Computed values

PBEsol gives HfTiRu2 [No. 225] ((001)-plane biaxial strain: +2.4%) a lowest zone-centre optic mode frequency (negative when imaginary) of 166.0 cm-1.

HSE12s gives Sr2SnPbSi [No. 6] ((010)-plane biaxial strain: +2.4%) a density of electronic states g(E) within roughly 0.2 eV on either side of the Fermi level of 0.389 states/eV per atom, a ΔE vs. the undeformed cell of 10.40 meV atom⁻¹ and an average in-plane stress (σ_xx + σ_yy)/2 (tensile > 0) of 2.013 GPa.